First-principles data

SiO2/Si(001) (model 3), Si atom (bonded to 3 Si at 2.38 to 2.40 Å; 0.0 Å from the defect's centre; 0.6 Å into the Si from the interface) at a Si dangling bond (backed by three Si) (charge -1; 0.6 Å into the Si from the interface) in a stack | HSE06 ΔSCF (remark: atoms' shifts narrowly missed their lab check; one small model of the interface; the frozen core made Si's shifts 12% too large in test molecules) | core-level Si 2p binding-energy shift (relative to the same atom without the defect): -1.58 eV
diamond cubic Si (space group Fd-3m), germanium-aluminum pair (Ge_{Si}–Al_{Si}), charge -1, atom: Si with 3 Si at 2.34 Å and 1 Al at 2.41 Å, 2.4 Å from the defect | r2SCAN ΔSCF (remark: such values missed their lab check; one k-point can split like atoms by about 0.3 eV; the frozen core may make Si's shifts 10 to 20% too large) | core-level Si 2p binding-energy shift (relative to the perfect crystal): -0.85 eV | initial-state part of the Si 2p shift (relative to the perfect crystal): -0.86 eV | final-state (screening) part of the Si 2p shift (relative to the perfect crystal): 0.01 eV